First-principles data

Task: estimate the VASP (PBEsol) result for CuGaSe₂ grown at 950 °C (anion share 1, Cu share 1) with Li at a doping level of 10^19 cm⁻³ (remark: a lower limit).
Answer: log₁₀ solid solubility (cm⁻³) 21.50

Task: estimate the r²SCAN result for Ir3Ga2Sn2 [I4/mmm].
Answer: enthalpy of formation -0.2 eV atom⁻¹

Task: estimate the r²SCAN result for hexagonal NaSiBO₄ [P6₃].
Answer: ρ 2.93 g/cm^3, energy relative to competing phases 23 meV per atom and cohesive energy Ec 6.03 eV atom⁻¹

Q: What does r²SCAN give for monoclinic CaZn₃C₂O₈ [P2₁/m]?
A: The magnetic moment per atom is 0.0 μB per atom.

Q: What does VASP (PBEsol with hybrid band edges) give for Be-doped GaAs (10^19.7 cm⁻³) grown at 800 °C with an anion share of 0.5?
A: The log₁₀ of the free-hole density nh in cm⁻³ is 19.70 and the dopant supersaturation is -0.123 eV.

Task: estimate the r²SCAN result for orthorhombic Hf₃GeN [Cmcm].
Answer: cell volume per atom 16 Å^3/atom

Q: What does r2SCAN+rVV10, averaged at 300 K give for tetragonal LiInGeO₄ [P4₁22]?
A: The direction-averaged hole mass is 4.48 m_e.

Q: What does HSE give for cubic Rb₂TiI₆ [Fm-3m]?
A: The calculated smallest direct band-gap energy Eg,dir is 1.74 eV.

Task: estimate the DFT code (PBEsol) result for Al2O3: α-Al2O3 with 1 C, 1 N and 1 O added, and 2 Al removed, in charge state −1, structure 1cff74.
Answer: energy relative to the starting structure -0.01 eV

Q: What does Quantum ESPRESSO (B86bPBE-XDM) give for GeH2Br2?
A: The lattice energy is 63.7 kJ/mol, the molar volume V/n is 61.9 cm³/mol and the ρ is 3.79 g/cm^3.

Q: What does HSE (33% exact exchange) defect energies in mass action give for Na-doped SnSe (10^18.92 cm⁻³) grown at 350 °C with an anion share of 1 (remark: in holes, at the solubility limit)?
A: The log₁₀ of the upper limit on doping in cm⁻³ is 19.03.

Task: estimate the GGA-PBE result for tetragonal BaRu₂P₂ [I4/mmm].
Answer: enthalpy of formation -1.0 eV atom⁻¹

Task: estimate the r²SCAN result for H at an interstitial site in tetragonal Ru₄AlSi₃ [P4/mmm].
Answer: binding energy (BE) of one additional H atom -0.90 eV, excess volume of the cell with one added H atom over the pristine cell 3.1 Å^3 and ΔM_tot of the cell on adding one H atom 0.00 μB

Q: What does r²SCAN give for the (11-20) hexagonal AcNiAl surface [P-62m] (no spin)?
A: The surface energy is 1.0 J/m².

Q: What does r²SCAN give for hexagonal ErThAl₄ [P6/mmm]?
A: The ρ is 6.52 g/cm^3, the energy relative to competing phases is 36 meV per atom and the total DOS at the Fermi energy is 0.31 per eV per atom.

Task: estimate the r²SCAN result for orthorhombic ZrSn₂O₆ [Pbcn].
Answer: magnetic moment per atom 0.0 μB per atom